Simulation summary

TiSiGe (Amm2, no. 38), -1.5% (010) biaxial strain; r2SCAN meta-GGA; calculated band gap: 0.00 eV
Ti₂Sn (P6₃/mmc, no. 194), -1.2% (101̄0) biaxial strain; N12; calculated band gap: 0.00 eV
SrNb₂O₆ (P3̄1m, no. 162), -2.4% (0001) biaxial strain; HSE06 hybrid DFT (remark: doubtful: two programs disagree under PBEsol); energy relative to the unstrained cell: 17.52 meV/atom
RaCd₂P₂ (P3̄m1, no. 164); HSE06 hybrid DFT; calculated smallest direct gap: 1.209 eV
LuSbO4 (I41/amd); DFT (PBEsol); elastic constant C44: 55.18 GPa; Poisson's ratio (Hill average): 0.348; longitudinal speed of sound in a polycrystal: 5.332 km/s; transverse speed of sound in a polycrystal: 2.576 km/s; elastic Debye temperature: 356.6 K
ScTaMn4 (P4/mmm); DFT (PBEsol); volume: 13.4 Å³ per atom
NbPt2 (Immm); revTPSS; density of states within about 0.2 eV of the Fermi level: 0.540 states/eV per atom; mean Fermi velocity: 6.201 10⁵ m/s
In₃Al₂P₅ (R3̄m, no. 166); DFT (PBEsol); volume: 18.6 Å³ per atom
In2Al4As3P3 (P3m1); DFT (PBEsol); elastic constant C13: 40.03 GPa; elastic constant C33: 140.2 GPa; elastic constant C44: 32.20 GPa; Poisson's ratio (Hill average): 0.282; Vickers hardness (empirical estimate): 5.596 GPa; longitudinal speed of sound in a polycrystal: 5.599 km/s
Sc₃In₂N₅ (Immm, no. 71); BLYP; mean electron mass: 0.32 electron masses
Hf₄NbCN₄ (R3m, no. 160); DFT (PBEsol); density of states within about 0.2 eV of the Fermi level: 0.302 states/eV per atom
Ti5Ge3O (P63/mcm); r2SCAN meta-GGA; lattice constant a: 7.504 Å; lattice constant c: 5.220 Å; density: 6.173 g/cm³; mean distance to the nearest neighbour: 2.434 Å
Ni₈Al (I4/mmm, no. 139); DFT (PBEsol); density of states within about 0.2 eV of the Fermi level: 1.345 states/eV per atom; spin polarisation near the Fermi level: -55.62 %; shear modulus (Hill average): 100.3 GPa; Young's modulus (Hill average): 261.1 GPa; elastic constant C11: 385.0 GPa; elastic constant C12: 92.71 GPa
BaSrMnO₄ (I4mm, no. 107); DFT (PBEsol); transverse speed of sound in a polycrystal: 3.276 km/s; elastic Debye temperature: 457.6 K
Zr₂FeRh (P4/mmm, no. 123); PBEsol+DMFT; largest lasting moment of a d shell in the paramagnet: 0.731 μB; largest instantaneous moment of a d shell: 1.832 μB; mass enhancement of the quasiparticles: 1.708
TaNbCo₄Mo₂ (P4̄m2, no. 115); PET-OMat-S (machine-learned potential); volume: 13.7 Å³ per atom
Ba₂TiPbO₆ (P4/mmm, no. 123); r2SCAN meta-GGA; energy of formation: -2.67 eV per atom
Ba₂La₂O₅ (P2₁/c, no. 14), -0.75% (001) biaxial strain; DFT (PBEsol) (remark: doubtful); hole mass (harmonic mean over directions): 2.655 m_e
Ga₅N₂P₃ (R3m, no. 160); AM05 (remark: doubtful: it includes the strain energy of another functional's geometry); energy of formation: -0.27 eV per atom
CuPbF₆ (R3̄, no. 148); DFT (PBEsol); net moment: 0.12 μB per atom
Li₂HgSiSe₃Te (Cm, no. 8); DFT (PBEsol); volume: 25.0 Å³ per atom
Sc₂CuAlO₅ (P3m1, no. 156), keeping the Sc₂CuGaO₅ lattice; MS2 (remark: doubtful: the gap is so narrow that the bands may be crossed or inverted); calculated smallest direct gap: 0.110 eV
Cr₈Co₆PdPt (P2/m, no. 10); r2SCAN meta-GGA; density of states within about 0.4 eV of the Fermi level: 0.832 states/eV per atom; spin polarisation near the Fermi level: 85.76 %; shear modulus (Hill average): 108.4 GPa; Young's modulus (Hill average): 278.0 GPa; largest spin moment on one atom: 2.489 μB; Poisson's ratio (Hill average): 0.282
ZnGaSnBi₃ (Imm2, no. 44), keeping the ZnGaSnSb₃ lattice; r2SCAN meta-GGA; mean distance to the nearest neighbour: 2.678 Å; mean distance from the Bi site to its 4 nearest neighbours: 2.716 Å